When monoclinic Ba2SiS4 (space group P2_1/m) is calculated with r²SCAN+rVV10, the gap slope with pressure is -22.2 meV/GPa, the theoretical gap slope with log volume is 0.75 eV, the theoretical least direct gap slope with log volume is 0.67 eV and the hydrostatic bulk modulus is 33.8 GPa. We ran DFT (r2SCAN) on triclinic Ba2CuAs2O8 (space group P-1) and found that its gap slope with pressure is 4.2 meV/GPa, its theoretical gap slope with log volume is -0.23 eV, its theoretical least direct gap slope with log volume is -0.26 eV, its log moment slope with log volume is 0.02 and its hydrostatic bulk modulus is 54.0 GPa. When triclinic In2Cs4S5 (space group P-1) is calculated with r²SCAN+rVV10, the gap slope with pressure is 48.8 meV/GPa, the theoretical gap slope with log volume is -0.95 eV, the theoretical least direct gap slope with log volume is -0.95 eV and the hydrostatic bulk modulus is 19.5 GPa. We ran DFT (r2SCAN) on tetragonal CaSiAs2 (space group I-42d) and found that its gap slope with pressure is -68.1 meV/GPa, its theoretical gap slope with log volume is 2.85 eV and its hydrostatic bulk modulus is 41.9 GPa. When orthorhombic GdSeO3Cl (space group Pnma) is calculated with DFT (r2SCAN), the gap slope with pressure is 36.4 meV/GPa, the theoretical gap slope with log volume is -1.14 eV, the theoretical least direct gap slope with log volume is -1.11 eV, the log moment slope with log volume is 0.01 and the hydrostatic bulk modulus is 31.2 GPa. We ran DFT (r2SCAN) on monoclinic Be3P2O8 (space group C2/c) and found that its gap slope with pressure is 48.0 meV/GPa, its theoretical gap slope with log volume is -5.30 eV, its theoretical least direct gap slope with log volume is -6.35 eV and its hydrostatic bulk modulus is 110 GPa. When Li3AuO3 (space group P42/mnm) is calculated with DFT (r2SCAN), the gap slope with pressure is 8.1 meV/GPa, the theoretical gap slope with log volume is -0.67 eV, the theoretical least direct gap slope with log volume is -0.96 eV and the hydrostatic bulk modulus is 82.4 GPa. We ran DFT (r2SCAN) on rhombohedral In3O7P (space group R3m) and found that its gap slope with pressure is 65.9 meV/GPa, its theoretical gap slope with log volume is -7.25 eV, its theoretical least direct gap slope with log volume is -7.25 eV and its hydrostatic bulk modulus is 110 GPa. When tetragonal AgCa2F6 (space group P4_2/mnm) is calculated with DFT (r2SCAN), the gap slope with pressure is 10.9 meV/GPa, the theoretical gap slope with log volume is -0.80 eV, the theoretical least direct gap slope with log volume is -0.78 eV, the log moment slope with log volume is 0.06 and the hydrostatic bulk modulus is 73.4 GPa. When MgP3O9 (space group Cc) is calculated with DFT (r2SCAN), the gap slope with pressure is 101 meV/GPa, the theoretical gap slope with log volume is -3.64 eV, the theoretical least direct gap slope with log volume is -3.72 eV, the log moment slope with log volume is 0.12 and the hydrostatic bulk modulus is 36.1 GPa. When monoclinic RuAg2BaF8 (space group P2/m) is calculated with DFT (r2SCAN), the gap slope with pressure is -37.6 meV/GPa, the theoretical gap slope with log volume is 1.32 eV, the theoretical least direct gap slope with log volume is 1.27 eV, the log moment slope with log volume is 0.18 and the hydrostatic bulk modulus is 35.1 GPa. When rhombohedral ordered Sr2Ge0.5Si0.5 (space group R-3m) is calculated with DFT (r2SCAN), the gap slope with pressure is -43.8 meV/GPa, the theoretical gap slope with log volume is 1.33 eV, the theoretical least direct gap slope with log volume is 1.33 eV and the hydrostatic bulk modulus is 30.5 GPa.